Computed values

Task: estimate the PBE result for neutral antisite As on the B sublattice (AsB) (next to 6 B) in AsB6 [R-3m, #166] (28-atom cell).
Answer: mean outward shift of the defect site's first shell of neighbours 0.155 Å and largest shift of a host atom 0.357 Å